DFT results

* SiO2(101) (α-cristobalite, 4.9 single silanols/nm²), band of the O-H stretch of OH bonded to Si (2 modes per cell) at the reacting site after the step O-MoOCl3* + H → O-MoOCl2* + HCl (earlier: MoOCl4 binds at O-H and loses Cl as HCl), computational cell 1.6 nm² in area: PBEsol (remark: not checked against measurements; the product may have lower forms) IR intensity per cell with the field normal to the surface 16 km/mol